Computed values

At the HSE06 level, a Si dangling bond (backed by two Si and one O) with added SH near the interface of SiO2 on Si0.75Ge0.25(001) strained to Si (Si0.75Ge0.25 side of interface 2, d = 0.8 Å) (remark: one site in one model; shallow levels aren't counted; a lower structure may be missing) shows a lowest-energy charge state over the entire Si0.75Ge0.25 bandgap of 0.00 e.